Computed values

According to dielectric-dependent r²SCAN hybrid on r²SCAN geometries, W_Si at the C-core 90° Shockley partial in the basal plane of SiC (P6_3mc, #186) (4H polytype, Burgers vector 1/3⟨1-100⟩, line along ⟨11-20⟩, glide plane (0001), core structure: glide set, with the double-period reconstruction, one defect per 12.3 Å of line) (remark: the same calculation in r2SCAN missed its lab check in Si) has a binding energy to the dislocation (positive if they attract, Fermi level at mid-gap, charge 0 at the core and +1 in the bulk) of 2.16 eV.

According to HSE06 on r²SCAN geometries, Be_Si at the perfect screw dislocation in Si (Fd-3m, #227) (Burgers vector 1/2⟨110⟩, line along ⟨110⟩, core structure: glide set, reconstructed with a double period, one defect per 15.4 Å of line) (remark: the same calculation in r2SCAN missed its lab check) has a binding energy to the dislocation (positive if they attract, Fermi level at mid-gap, charge -1 at the core and -2 in the bulk) of 0.47 eV, a binding energy to the dislocation (positive if they attract, charge 0) of 1.00 eV, a binding energy to the dislocation (positive if they attract, charge -1) of 0.64 eV and a binding energy to the dislocation (positive if they attract, charge -2) of 0.30 eV.